{"compound": "aqueous oxidation of the Si-H bond of Si(SiH3)(PH2)(OH)-H (a cluster model of silicon with phosphorus) by peracetic acid", "system": "stepwise oxidation mechanism, 3 additional explicit waters, etchant concentration 1 mol/L", "method": "ωB97M-V/SMD//B3LYP-D4", "remark": "this method missed its lab check", "E_el(TS1) − E_el(separated reactants) for Si–O bond formation with H transfer [kJ/mol]": 16.1}
{"compound": "a single Nb adatom at a close-packed step of Nb(110)", "method": "transition-state theory on r2SCAN+rVV10 with PBEsol's prefactor", "remark": "this method missed its lab check on barriers; the slab's magnetism may be an artefact", "intralayer hop rate per path on the terrace, 25 °C [s⁻¹]": 1.2e+08, "intralayer hop rate per path on the terrace, 100 °C [s⁻¹]": 7.9e+08, "intralayer hop rate per path on the terrace, 250 °C [s⁻¹]": 6.8e+09, "intralayer hop rate per path on the terrace, 400 °C [s⁻¹]": 2.3e+10}
{"compound": "C vacancy with added H near the interface of nitrided SiO2 on the polar faces of 4H-SiC", "system": "3.8 Å inside 4H-SiC at interface 1 with nitrided SiO2 (Si face, (0001))", "method": "TASK", "remark": "one site in one model; shallow levels aren't counted; the passivant doesn't stay bonded at the defect; the defect moves or rebonds away from this site", "lowest-formation-energy charge state with the Fermi level at the valence band edge of 4H-SiC [e]": 3, "q at E_F = E_CBM (4H-SiC) [e]": -1}
{"compound": "the gas-phase reaction TiH(OMe)3 → Ti(OMe)3 + H", "method": "a collision-limit estimate on CCSD(T)//PBE0-D3(BJ)", "remark": "not checked against measurements", "upper-bound log10 k(p→∞) at 200 °C, with k in s⁻¹": -10.9, "upper-bound log10 k(p→∞) at 300 °C, with k in s⁻¹": -6.0, "upper-bound log10 k(p→∞) at 400 °C, with k in s⁻¹": -2.5}
{"compound": "H-covered In0.5Ga0.5P(001) 2×2 surface", "system": "band of the rock of CH3 bonded to Zn (2 modes per cell) at the reacting site after the step Zn(CH3)2(g) + H* → ZnCH3* + CH4(g) (at a surface P atom; with one H on each dimer), computational cell 1.3 nm² in area", "method": "rev-vdW-DF2", "remark": "the product may have lower forms", "intensity-weighted average harmonic wavenumber [cm⁻¹]": 682}
{"compound": "gaseous GeMeBr3", "system": "name: tribromo(methyl)germane", "method": "G0W0@ωB97X-D3(BJ)//ωB97X-D3(BJ)", "remark": "not checked against measurements", "IE of occupied level 7, numbered from the top with degenerate levels merged [eV]": 23.5, "IE of occupied level 8, numbered from the top with degenerate levels merged [eV]": 24.2, "IE of occupied level 9, numbered from the top with degenerate levels merged [eV]": 25.2}
{"compound": "unsaturated bond on a C atom bonded to three Si atoms, close to the interface of Al2O3 on 4H-SiC(0001)", "system": "0.9 Å into the 4H-SiC from interface 2, the C face, (000-1), of 4H-SiC against Al2O3, total charge 0, reaction: C-H → bare C + H on a nearby anion", "method": "HSE06 + transition-state theory with a kT/h prefactor", "remark": "one path at one site in one model; a higher saddle may be missing; this method missed its lab check", "log₁₀ of the forward reaction rate (s⁻¹) including zero-point energy at 125 °C": -36.6, "log₁₀ of the forward reaction rate (s⁻¹) including zero-point energy at 400 °C": -16.1, "zero-point-corrected log10 of the reverse reaction rate in s⁻¹ at 125 °C": 2.4, "zero-point-corrected log10 of the reverse reaction rate in s⁻¹ at 400 °C": 6.9}
{"compound": "β-Si3N4(0001) with respective NH2 and NH surface densities of 6.0 and 6.0 nm⁻²", "system": "reaction N-Ta(NMe2)4* + N2H4 → N-Ta(NMe2)3(NHNH2)* + HNMe2 (co-reactant's ligand exchange; following N-H* + Ta(NMe2)5 → N-Ta(NMe2)4* + HNMe2; the grafted Ta is bonded to one NH of the surface), simulation box cross-sectional area: 1.50 nm2", "method": "HSE06-D3(BJ)//r2SCAN+rVV10", "calculated band gap of the thin slab before the reaction step (surface states included) [eV]": 4.13, "vacuum-aligned highest occupied eigenvalue of the initial slab [eV]": -4.94, "vacuum-referenced LUMO level of the slab prior to the reaction [eV]": -0.81, "calculated HOMO–LUMO gap of the thin slab at the TS (including surface states) [eV]": 3.78, "calculated thin-slab band gap including surface states after the reaction and removal of any gaseous product [eV]": 3.89, "post-reaction HOMO level of the slab relative to E_vac (any gaseous by-product removed) [eV]": -4.61}
{"compound": "α-Al2O3", "space_group": "R-3c", "system": "Y on Al's site next to a vacancy of O, net spin 0 μB at charge 0 and 1 μB at charge -1", "method": "DD-r2SCAN", "remark": "such values missed their lab check", "FWHM at 0 K of the luminescence from hole capture by a centre of charge -1 [eV]": 0.68}
{"compound": "monoclinic gallium sesquioxide", "system": "Ga-site vanadium, 6-fold O-coordinated Ga site, mean distance 2.00 Å, total magnetic moment 1 μB for q = +1 and 2 μB for q = 0", "method": "HISS", "remark": "this method missed its lab check", "donor level (+1/0) above E_v [eV]": 2.54, "donor level (+1/0) below E_c [eV]": 2.85}
{"compound": "rutile TiO2", "space_group": "P42/mnm", "system": "Ni on Ti's site, charge +1, spin 1/2, about C1 symmetry, nucleus: O with 3 Ti at 1.89 to 2.05 Å, 2.78 Å from the atom with the most spin, mean of 2 alike", "method": "r2SCAN on HSE06 geometries", "remark": "this charge is never the stable one; the ground state is unsure", "oxygen-17 quadrupole coupling constant (QCC) [MHz]": 1.31, "integrated spin magnetization in the atom's Voronoi volume [electrons]": 0.029}
{"compound": "CH2 on Rh(111) in the presence of preadsorbed Cp (1.9 × 10¹⁴ cm⁻²)", "system": "slab area 1.57 × 10⁻¹⁴ cm² per cell", "method": "RPBE//rev-vdW-DF2", "remark": "the same calculation in rev-vdW-DF2 missed its lab check on clean surfaces; the clean surface's cell may differ in width", "adsorption energy difference from the bare surface (positive if weaker) [eV]": 0.12}
{"compound": "diamond (carbon)", "system": "Zn_C, charge +1, spin 3/2, about Td symmetry, nucleus: C with 4 C at 1.54 to 1.55 Å, 2.54 Å from the atom with the most spin, mean of 12 alike", "method": "PBEsol on HSE06 geometries", "isotropic ¹³C hyperfine coupling constant [MHz]": 1.30, "axial component b of the carbon-13 hyperfine tensor (A∥ = a + 2b) [MHz]": -0.32, "integrated spin magnetization in the atom's Voronoi volume [electrons]": 0.011}
{"compound": "amorphous In-Ga-Zn oxide (In:Ga:Zn = 3:2:1)", "system": "nearest metal to an H on metal at an O vacancy holding one H (charge -1; with two electrons trapped on metals)", "method": "HSE06 on r2SCAN geometries", "remark": "such values missed their lab check; a learned potential made the glass; most sites may ionize in a larger cell; some sites include a lasting rearrangement of the glass; most sites are probably less stable than at charge +1", "upper end of the range of unsigned ⁷¹Ga quadrupole couplings C_Q at 15 such gallium sites [MHz]": 38.5, "1σ scatter in the magnitude of C_Q(⁷¹Ga) over 15 sites occupied by Ga [MHz]": 7.6, "mean absolute quadrupolar coupling constant C_Q (e²qQ/h) of ⁷¹Ga over the 7 sites with 3 O and 1 H neighbours [MHz]": 23.4, "mean absolute quadrupolar coupling constant C_Q (e²qQ/h) of ⁷¹Ga over the 8 sites with 4 O and 1 H neighbours [MHz]": 21.4}
{"compound": "aluminium nitride", "system": "Ti_Al, charge 0, spin 1/2, about Cs symmetry, nucleus: N with 3 Al at 1.87 to 1.90 Å and 1 Ti at 1.96 Å, 1.96 Å from the atom with the most spin", "method": "HSE06", "integrated p spin density inside the atomic PAW sphere [electrons]": -0.009}
{"compound": "amorphous In-Zn-O with In:Zn = 2:1", "system": "In atom (bonded to 5 O; to 6 O without the defect; 2.44 Å from the defect) at an O vacancy holding one H (charge +1; as H on metal; the missing O was bonded to 4 In; nearest metals In at 1.9 Å, In at 2.1 Å, In at 2.4 Å, In at 2.6 Å and In at 3.3 Å)", "method": "r²SCAN", "remark": "such values missed their lab check, which had only other elements; a learned potential made the glass", "¹¹⁵In quadrupolar coupling constant C_Q [MHz]": 260, "asymmetry parameter η of the electric field gradient tensor": 0.35}
{"compound": "amorphous Si2N2O with 1.7 NH2, 3.4 OH and 3.4 NH per nm², after adsorbing 6.8 HF per nm²", "system": "removal of one surface atom as H2O(g), periodic surface cell, 1.18 nm² in area", "method": "r2SCAN+rVV10", "remark": "not checked against measurements; a rebuilt layer, which a real surface needn't reach; an upper bound; one patch of a glass that a learned potential made; the starting surface has a lower form", "E_rem, lowest value among the sites found, any ligands sourced from the surface [eV]": 1.29}
{"compound": "polar orthorhombic (Pca21) HfO2 with uncompensated vacancies on 3.12% of the O sites", "system": "(111) film at 0% biaxial strain, Hf32O62 cell, uniform polarization reversal through the tetragonal structure", "method": "HSE06 on r2SCAN+rVV10 geometries", "calculated electronic band gap (at the transition state) [eV]": 2.2}
{"compound": "monoclinic hafnium(IV) oxide", "system": "Sr_Hf-Ta_Hf complex, charge -2, spin 1/2, about C1 symmetry, nucleus: O with 3 Hf at 2.06 to 2.33 Å and 1 Ta at 2.29 Å, 2.29 Å from the atom with the most spin", "method": "HSE06", "remark": "the sign means little, as η is near 1", "oxygen-17 quadrupole coupling constant (QCC) [MHz]": 1.23, "η_Q": 0.97}
{"compound": "parallel bilayer of CdI2-type PbCl2 midway between AbC AbC and AbC BcA stacking", "system": "site letters run upward through the stack, cations lowercase and anions uppercase", "method": "rev-vdW-DF2 in Quantum ESPRESSO on VASP's geometries", "remark": "not checked against measurements", "stacking energy relative to AbC AbC [meV per unit cell]": 17.46}
{"compound": "substitutional Cu on one Al site 5.7 Å below the Al-terminated NiAl(100) surface", "method": "BEEF-vdW on rescaled rev-vdW-DF2 geometries", "remark": "the same calculation in rev-vdW-DF2 missed its lab check on pure metals; the clean slab may be magnetic", "Cu-for-Al substitution energy vs. solid copper and aluminum [eV]": 1.09}
{"compound": "the aqueous oxidation of the Si-H bond of Si(SiH3)3-H (a cluster model of silicon) by HO2⁻", "system": "no further explicit waters, etchant at 1 mol/L, multistep oxidation", "method": "r2SCAN-D4/SMD//B3LYP-D4", "remark": "this method missed its lab check; B3LYP-D4 and ωB97M-V disagree, so the saddle may be misplaced; with so few waters the barrier may be far off", "Δ‡G at 25 °C (greatest increase from the reactants or any preceding local minimum) [kJ/mol]": 23.8, "log₁₀(k_TST/s⁻¹) per bond (25 °C, [etchant] = 1 M)": 8.6}
{"compound": "the gas-phase insertion WOCl4 + SiHCl → WO(SiHCl2)Cl3", "method": "ωB97X-D3(BJ)", "q_Hirshfeld(W) in the product [e]": 0.57, "q_Hirshfeld(Si) in the product [e]": 0.21}
{"compound": "SiH2I2 adsorbed on Ru/Si-terminated CsCl-type RuSi(110) precovered with 5.1 I per nm²", "system": "0.97 nm² cell", "method": "optB88-vdW//rev-vdW-DF2", "remark": "the same calculation in rev-vdW-DF2 missed its lab check on clean surfaces; it may split as it lands; it binds differently on the clean surface", "adsorption energy difference from the bare surface (positive if weaker) [eV]": 1.12}